{"compound": "Sc5Ge2Sb2", "space_group": "Cmce", "method": "r²SCAN", "number of electrons in occupied 5s states per Sb atom": 1.6, "occupied Sb 5s band centre relative to EF [eV]": -9.87, "number of electrons in occupied 5p states per Sb atom": 4.0, "occupied Sb 5p band centre relative to EF [eV]": -3.05}
{"compound": "FeMgB₄", "space_group": "Cmmm", "method": "r²SCAN", "number of electrons in occupied 3d states per Fe atom": 6.8, "occupied Fe 3d band centre relative to EF [eV]": -2.70, "number of electrons in occupied 2p states per B atom": 2.8, "occupied B 2p band centre relative to EF [eV]": -4.95}
{"compound": "Fe₃MnP₂", "space_group": "Pm", "method": "r²SCAN", "number of electrons in occupied 3d states per Mn atom": 5.7, "occupied Mn 3d band centre relative to EF [eV]": -3.02, "number of electrons in occupied 3d states per Fe atom": 6.9, "occupied Fe 3d band centre relative to EF [eV]": -2.77, "number of electrons in occupied 3p states per P atom": 3.8, "occupied P 3p band centre relative to EF [eV]": -5.85}
{"compound": "AgCaSb", "space_group": "P6₃/mmc", "method": "r2SCAN+rVV10", "number of electrons in occupied 4d states per Ag atom": 9.9, "occupied Ag 4d band centre relative to EF [eV]": -5.74, "number of electrons in occupied 5s states per Sb atom": 1.7, "occupied Sb 5s band centre relative to EF [eV]": -10.15, "number of electrons in occupied 5p states per Sb atom": 4.7, "occupied Sb 5p band centre relative to EF [eV]": -3.02}
{"compound": "InAu₂Ag₂", "space_group": "C2/m", "method": "r²SCAN", "number of electrons in occupied 4d states per Ag atom": 9.8, "occupied Ag 4d band centre relative to EF [eV]": -4.95, "number of electrons in occupied 5d states per Au atom": 9.7, "occupied Au 5d band centre relative to EF [eV]": -4.64, "number of electrons in occupied 5s states per In atom": 1.4, "occupied In 5s band centre relative to EF [eV]": -6.02}
{"compound": "Ca2TaPt3Ge4", "space_group": "P-4m2", "method": "r²SCAN", "number of electrons in occupied 4p states per Ge atom": 3.1, "occupied Ge 4p band centre relative to EF [eV]": -3.62}
{"compound": "MnC₆O₂N₆H₈", "space_group": "C2/m", "method": "r2SCAN+rVV10", "number of electrons in occupied 2p states per N atom": 3.5, "N 2p-band center vs. VBM (occupied states) [eV]": -4.55, "number of electrons in occupied 1s states per H atom": 0.5, "H 1s-band center vs. VBM (occupied states) [eV]": -5.67}
{"compound": "RbGaBP₂O₉H", "space_group": "P2₁/c", "method": "r²SCAN", "number of electrons in occupied 4p states per Rb atom": 6.0, "Rb 4p-band center vs. VBM (occupied states) [eV]": -8.14, "number of electrons in occupied 4s states per Ga atom": 0.5, "Ga 4s-band center vs. VBM (occupied states) [eV]": -7.26, "number of electrons in occupied 4p states per Ga atom": 0.8, "Ga 4p-band center vs. VBM (occupied states) [eV]": -5.02}